First-principles data

ωB97M-V//ωB97X-D3(BJ) run on ionizing collision of an electron with a free Ge2H4 molecule producing GeH2GeH + H⁺ + 2e, parent molecule: digermene (remark: not checked against measurements; unsure, as CCSD(T) disagrees) finished: thermodynamic threshold (T = 0 K) = 16.16 eV
PBE0-D3(BJ)//ωB97X-D3(BJ) run on F atom elimination from CF2Cl upon gas-phase electron capture to leave the CFCl⁻ anion (remark: not checked against measurements) finished: thermodynamic threshold (T = 0 K) = 3.02 eV
PBE0-D3(BJ)//ωB97X-D3(BJ) run on gas-phase dissociative electron attachment e⁻ + YH(NHMe)2 → Y(NHMe)2 + H⁻ (remark: not checked against measurements) finished: thermodynamic threshold (T = 0 K) = 2.30 eV
B2GP-PLYP-D3(BJ)//ωB97X-D3(BJ) run on gas-phase dissociative ionization e⁻ + Sr(C5Me5) → Sr + C5Me5⁺ + 2 e⁻ (remark: not checked against measurements) finished: thermodynamic threshold (T = 0 K) = 9.43 eV
B2GP-PLYP-D3(BJ)//ωB97X-D3(BJ) run on gas-phase dissociative electron attachment e⁻ + InH(OMe) → In(OMe)⁻ + H (remark: not checked against measurements) finished: thermodynamic threshold (T = 0 K) = 0.63 eV
CCSD(T)//ωB97X-D3(BJ) run on the gas-phase ion-pair formation e⁻ + SbCl2Br → SbCl2⁺ + Br⁻ + e⁻ (remark: not checked against measurements) finished: thermodynamic threshold (T = 0 K) = 7.79 eV
PBE0-D3(BJ)//ωB97X-D3(BJ) run on the gas-phase dissociative electron attachment e⁻ + WCl3(NH2) → WCl3⁻ + NH2 (remark: not checked against measurements) finished: thermodynamic threshold (T = 0 K) = 1.76 eV
B2GP-PLYP-D3(BJ)//ωB97X-D3(BJ) run on gas-phase dissociative electron attachment e⁻ + SnEt3Cl → SnEt3⁻ + Cl (remark: not checked against measurements) finished: thermodynamic threshold (T = 0 K) = 2.67 eV
B2GP-PLYP-D3(BJ)//ωB97X-D3(BJ) run on the gas-phase dissociative electron attachment e⁻ + SiH3Br → SiH3 + Br⁻ (remark: not checked against measurements) finished: thermodynamic threshold (T = 0 K) = 0.63 eV
PBE0-D3(BJ)//ωB97X-D3(BJ) run on gas-phase electron-impact dissociative ionization e + InCl2(PH3) → InCl2⁺ + PH3 + 2e (remark: not checked against measurements) finished: thermodynamic threshold (T = 0 K) = 8.62 eV
PBE0-D3(BJ)//ωB97X-D3(BJ) run on gas-phase dissociative electron attachment e⁻ + SiMe(OH) → Si(OH) + CH3⁻ (remark: not checked against measurements) finished: thermodynamic threshold (T = 0 K) = 3.14 eV
ωB97M-V//ωB97X-D3(BJ) run on electron-impact fragmentation of GeOBr2 gas into a rearranged GeOBr⁺ cation and the atomic anion Br⁻ (remark: not checked against measurements) finished: thermodynamic threshold (T = 0 K) = 8.09 eV
r²SCAN-D4//ωB97X-D3(BJ) run on the gas-phase dissociative electron attachment e⁻ + Hf(NMe2)3 → Hf(NMe2)2 + NMe2⁻ (remark: not checked against measurements) finished: thermodynamic threshold (T = 0 K) = 3.52 eV
r²SCAN-D4//ωB97X-D3(BJ) run on Cl atom elimination from MoO2ClI upon gas-phase electron capture to leave the MoO2I⁻ anion (remark: not checked against measurements) finished: thermodynamic threshold (T = 0 K) = 1.86 eV
B2GP-PLYP-D3(BJ)//ωB97X-D3(BJ) run on gas-phase ion-pair formation e⁻ + SnCl3(OiPr) → SnCl3⁻ + OiPr⁺ (rearranged) + e⁻ (remark: not checked against measurements) finished: thermodynamic threshold (T = 0 K) = 4.69 eV
PBE0-D3(BJ)//ωB97X-D3(BJ) run on the gas-phase ion-pair formation e⁻ + RuS3 → RuS2⁺ (rearranged) + S⁻ + e⁻ (remark: not checked against measurements; the double hybrid and the other functionals disagree) finished: thermodynamic threshold (T = 0 K) = 9.45 eV
B2GP-PLYP-D3(BJ)//ωB97X-D3(BJ) run on the gas-phase dissociative ionization e⁻ + TeCl(NEtMe) → TeCl + NEtMe⁺ (rearranged) + 2 e⁻ (remark: not checked against measurements) finished: thermodynamic threshold (T = 0 K) = 7.17 eV
PBE0-D3(BJ)//ωB97X-D3(BJ) run on the gas-phase dissociative electron attachment e⁻ + IrI(CO)3 → Ir(CO)3 + I⁻ (remark: not checked against measurements) finished: thermodynamic threshold (T = 0 K) = 0.03 eV
PBE0-D3(BJ)//ωB97X-D3(BJ) run on the gas-phase dissociative ionization e⁻ + GeClI → GeCl⁺ + I + 2 e⁻ (remark: not checked against measurements) finished: thermodynamic threshold (T = 0 K) = 10.25 eV
PBE0-D3(BJ)//ωB97X-D3(BJ) run on O atom elimination from WOBr upon gas-phase electron capture to leave the WBr⁻ anion (remark: not checked against measurements; a ground state's spin is unsure) finished: thermodynamic threshold (T = 0 K) = 5.92 eV
r²SCAN-D4//ωB97X-D3(BJ) run on the gas-phase dissociative ionization e⁻ + InBr3 → InBr2⁺ + Br + 2 e⁻ (remark: not checked against measurements) finished: thermodynamic threshold (T = 0 K) = 11.05 eV
PBE0-D3(BJ)//ωB97X-D3(BJ) run on ionizing collision of an electron with a free GaH2Br molecule producing GaHBr + H⁺ + 2e (remark: not checked against measurements) finished: thermodynamic threshold (T = 0 K) = 16.78 eV
PBE0-D3(BJ)//ωB97X-D3(BJ) run on reaction ZnH2(g) + e⁻ → ZnH(g) + H⁻(g) (remark: not checked against measurements) finished: thermodynamic threshold (T = 0 K) = 2.62 eV
B2GP-PLYP-D3(BJ)//ωB97X-D3(BJ) run on the gas-phase dissociative electron attachment e⁻ + Et2S → CH3CH2SCH2 + CH3⁻, parent molecule: diethyl sulfide (remark: not checked against measurements) finished: thermodynamic threshold (T = 0 K) = 3.40 eV
CCSD(T)//ωB97X-D3(BJ) run on gas-phase dissociative electron attachment e⁻ + SiMe3(NCO) → SiMe3⁻ + NCO (remark: not checked against measurements) finished: thermodynamic threshold (T = 0 K) = 4.47 eV
B2GP-PLYP-D3(BJ)//ωB97X-D3(BJ) run on the gas-phase ion-pair formation e⁻ + AuCl(NH3) → AuCl⁻ + NH3⁺ + e⁻ (remark: not checked against measurements) finished: thermodynamic threshold (T = 0 K) = 9.95 eV
PBE0-D3(BJ)//ωB97X-D3(BJ) run on the gas-phase dissociative electron attachment e⁻ + EtC≡CEt → CH3CHCCCH2CH3 + H⁻, parent molecule: 3-hexyne (remark: not checked against measurements) finished: thermodynamic threshold (T = 0 K) = 2.90 eV
r²SCAN-D4//ωB97X-D3(BJ) run on gas-phase dissociative ionization e⁻ + HfCp(OMe)2 → Hf(OMe)2⁺ + Cp + 2 e⁻ (remark: not checked against measurements) finished: thermodynamic threshold (T = 0 K) = 10.25 eV
B2GP-PLYP-D3(BJ)//ωB97X-D3(BJ) run on gas-phase ion-pair formation e⁻ + PtMe2(cod) → PtMe(cod)⁺ + CH3⁻ + e⁻, cod: 1,5-cyclooctadiene (remark: not checked against measurements) finished: thermodynamic threshold (T = 0 K) = 8.97 eV
r²SCAN-D4//ωB97X-D3(BJ) run on the gas-phase dissociative ionization e⁻ + InHMe2 → InMe2⁺ + H + 2 e⁻ (remark: not checked against measurements) finished: thermodynamic threshold (T = 0 K) = 8.78 eV
ωB97M-V//ωB97X-D3(BJ) run on the gas-phase dissociative electron attachment e⁻ + Te(SiMe3)Cl → TeCl⁻ + SiMe3 (remark: not checked against measurements) finished: thermodynamic threshold (T = 0 K) = 0.60 eV
CCSD(T)//ωB97X-D3(BJ) run on the gas-phase dissociative ionization e⁻ + NbO(OH) → NbO + OH⁺ + 2 e⁻ (remark: not checked against measurements; some of this molecule's thresholds have a large triples correction) finished: thermodynamic threshold (T = 0 K) = 17.59 eV